First-principles data

Task: estimate the PBE0-D3(BJ)//ωB97X-D3(BJ) result for the entrance-channel complex of the gas-phase NbCl5 + AlH(CH3)2 → NbHCl4 + Al(CH3)2Cl exchange reaction (singlet) (remark: not checked against measurements).
Answer: enthalpy at 298 K relative to the separated reactants -76.7 kJ/mol